DFT results

BLYP predicts that BiIn4CaSb in #8 (remark: doubtful: it includes the strain energy of another functional's geometry) has a heat of formation of -0.09 eV per atom.

DFT (r2SCAN) predicts that CaSr3N2Br2 in #166 has a heat of formation of -1.50 eV per atom.

DFT (LDA) predicts that GaIn5As6 in #156 (remark: doubtful: it includes the strain energy of another functional's geometry) has a heat of formation of -0.20 eV per atom.

DFT-PBEsol gives InNi2Mg in #123 a heat of formation of -0.18 eV per atom.

DFT (r2SCAN) predicts that YHf2N3 in I4/mmm has a heat of formation of -1.88 eV per atom.

RPA@r²SCAN predicts that KHF2 in R-3m has a heat of formation of -2.36 eV per atom. Experimentally, KHF2 (α, I4/mcm) has a formation enthalpy of -221.72 kcal/mol (298 K).

DFT (LDA) predicts that CrAlH6 in R-3 (remark: doubtful: it includes the strain energy of another functional's geometry) has a heat of formation of 0.07 eV per atom.

MACE-MPA-0 (machine-learned potential) predicts that AgCu2AsTe4 in I-42m has a heat of formation of -0.05 eV per atom.

DFT-PBEsol predicts that NbK3O4 in #139 has a heat of formation of -1.82 eV per atom.

hybrid DFT (HSE06) gives Zr4N2TeSe in #187 a heat of formation of -1.45 eV per atom.

MACE-MPA-0 (machine-learned potential) gives Zn2Si2P2SbAs in #1 a heat of formation of -0.19 eV per atom.

PET-OMat-S (machine-learned potential) predicts that Ga2AuLa3 in #123 has a heat of formation of -0.64 eV per atom.

hybrid DFT (HSE06) gives TiMgCu2S2Se2 in #42 a heat of formation of -0.97 eV per atom.

TM gives Al4Ti2Hf in #139 a heat of formation of -0.40 eV per atom.

DFT (LDA) gives ZnRhCa in #74 a heat of formation of -0.52 eV per atom.

DFT (LDA) predicts that Cd2CsBO3Cl2 in #155 has a heat of formation of -1.80 eV per atom.

hybrid DFT (HSE06) predicts that Ca2Cu2SiGe in P-6m2 (remark: doubtful: it relaxed to a cell whose proportions differ from the given one's by over 8%) has a heat of formation of -0.38 eV per atom.

MACE-MPA-0+D3(BJ) (machine-learned potential) predicts that LiAgIn2Se3S in P1 has a heat of formation of -0.66 eV per atom.

DFT (LDA) gives Mg2Cd2SeS3 in #5 (remark: doubtful: it includes the strain energy of another functional's geometry) a heat of formation of -1.03 eV per atom.

DFT-PBEsol predicts that In4PtAgCa2 in #38 has a heat of formation of -0.55 eV per atom.

MS0 gives NiCoRu2Y8 in #89 a heat of formation of -0.20 eV per atom.

PET-OMat-S (machine-learned potential) predicts that TaNb3Au in Cmmm has a heat of formation of -0.07 eV per atom.

DFT-PBEsol gives Au3Pt in #123 a heat of formation of 0.03 eV per atom.

r²SCAN+SOC gives In6Hg3Hf2La in #12 a heat of formation of -0.28 eV per atom.

SCAN+rVV10 predicts that CoPt2NiSi2 in R3m has a heat of formation of -0.57 eV per atom.

DFT-PBEsol predicts that TaTiGe in Fmmm has a heat of formation of -0.52 eV per atom.

r²SCAN+rVV10 gives ScTiCo4 in F-43m a heat of formation of -0.14 eV per atom.

PET-OMat-S+D3(BJ) (machine-learned potential) gives Cu2InAlTe4 in I-4 a heat of formation of -0.22 eV per atom.

DFT-PBEsol gives Zn3MgS2Se2 in #160 a heat of formation of -0.88 eV per atom.

r²SCAN+D4 gives Be2Si2PBi3 in #5 a heat of formation of 0.17 eV per atom.

r²SCAN+rVV10 predicts that CdMgLi2N2 in #160 (remark: doubtful: it includes the strain energy of another functional's geometry) has a heat of formation of -0.47 eV per atom.

PET-MAD-S 1.6 (machine-learned potential) gives KAgZrF6 in P312 a heat of formation of -3.22 eV per atom.